When the reaction [C3H8N]* + HfCl4 → Cl* + [C3H8N]HfCl3* at a full inhibitor layer of trimethylamine (bound by NMe3 → C3H8N* + ½ H2; 3.4 per nm²) on bare W(110) slab (1.48 nm² periodic slab model) is calculated with r2SCAN+rVV10 (remark: includes a rearrangement of the surface), the net Bader charge of the reacting W atom at the TS is 0.10 e, the net Bader charge of the reacting N atom at the TS is -1.19 e, the net Bader charge of the reacting Hf atom at the TS is 2.31 e and the net Bader charge of the reacting Cl atom at the TS is -0.72 e.